DFT results

rhombohedral ordered Mg0.5Cd0.25Zn0.25O in #160, +1% strain applied along the [0001] axis by PBEsol => mean transverse strain ε_trans -0.260 %
cubic PtHfBa2O6 in #225 by r2SCAN => crystal density 9.027 g cm⁻³, mean distance to the closest neighbouring atom 2.206 Å, lattice parameter a 8.181 Å, average nearest-neighbor distance at the 6-coordinate Hf site 2.060 Å
orthorhombic Ni5Co in #65 by vdW-DF2 => E_form 0.00 eV per atom
monoclinic BiYK2Se3S in #6 by PET-OMat-S (machine-learned potential) => incompressibility 35 GPa